[LAK + Landauer transport] Ni at the symmetric (10-11)[1-210] tilt GB in Ru (hcp), substitutional at Ru site, 1.52 solute atoms/nm² (remark: the same calculation in r2SCAN missed its lab check on pure metals' clean boundaries; may not be converged): solute-induced increase in specific grain boundary resistance = 0.065 fΩ m², area-specific resistance = 0.353 fΩ m², average reflection probability R = 36.5 %, Landauer G/A = 1.034 ×10¹⁵ S/m²
[PBEsol + Landauer transport] nitrogen-containing [1-10] symmetric tilt boundary Σ11(113) in bcc molybdenum, interstitial dopant, areal concentration 1.01×10¹⁸ m⁻² (remark: the same calculation in r2SCAN missed its lab check on pure metals' clean boundaries; may not be converged): solute-induced increase in specific grain boundary resistance = -0.026 fΩ m², area-specific resistance = 0.791 fΩ m², average reflection probability R = 49.9 %, Landauer G/A = 0.6312 ×10¹⁵ S/m²
[LAK + Landauer transport] C solute at an interstitial site of the Σ27 (1 -4 1)/(-11 -4 5) asymmetric boundary in fcc Cu, 35.4°, MLFF-screened site, rank 2 out of 65 counting from the most stable, areal solute concentration 1.23 atoms/nm² (remark: the same calculation in r2SCAN missed its lab check on pure metals' clean boundaries): solute-induced increase in specific grain boundary resistance = 0.143 fΩ m², area-specific resistance = 0.314 fΩ m², average reflection probability R = 26.2 %, Landauer G/A = 0.8332 ×10¹⁵ S/m²